Computed values

HSE06 hybrid DFT run on In1 O6 Ta1 Ti1 (Pc) finished: calculated smallest direct gap = 4.88 eV, crystal density = 7.10 g/cm3, signed distance to the hull of all other phases (positive above) = 21 meV atom⁻¹
r2SCAN meta-GGA run on Cd1 Li2 O4 Ti1 (I-42m) finished: average volume per atom = 11.9 Å^3/atom
HSE06 hybrid DFT run on As2 Cd1 Mg2 (P3m1) finished: E_form = -0.52 eV per atom
r2SCAN meta-GGA run on Cl6 Cu1 Sc1 Tl2 (Fm-3m) finished: electron effective mass in the lightest direction = 2.315 m_e, heaviest principal electron mass = 2.315 m_e, electron density-of-states effective mass = 4.894 m_e, energy separation to the next conduction band at the CBM = 0.22 eV, mh* along the lightest direction = 2.309 m_e, maximum eigenvalue of the hole effective-mass tensor = 2.309 m_e
PBE0 run on sodium cyanate (NaOCN) (R3m) finished: calculated smallest direct gap = 6.88 eV, crystal density = 1.87 g/cm3; vs measured: density 1.937 g/cm³ (F5_1 type)
r2SCAN meta-GGA run on Ca2Pb (P63/mmc) finished: average volume per atom = 30.9 Å^3/atom
phonons at Γ and the response to a field (r²SCAN) run on Cu2PdWTe4 (P-42m), temperature: 300, bands: hse06, carriers: electrons, doping: 19 finished: total (electronic + ionic) dielectric constant passed to AMSET = 11.3, effective polar phonon energy = 16 meV
r2SCAN meta-GGA run on Mo6 Na1 Te8 (R-3) finished: magnetic moment = 0.00 μ_B/atom